Computed values

At the PBEsol+DMFT level, AgRuF6 (R-3) shows a largest paramagnetic-state d-shell local moment at long times of 2.707 Bohr magnetons and a max. d-shell μ_inst of 2.906 Bohr magnetons.